Computed values

Within vdW-DF-cx, TiZrHfGeO₈ in P222 (remark: doubtful: it includes the strain energy of another functional's geometry) is found to have an energy of mixing from HfZrTi2O8 and HfZrGe2O8 in the P422 structure of -17.25 meV/atom.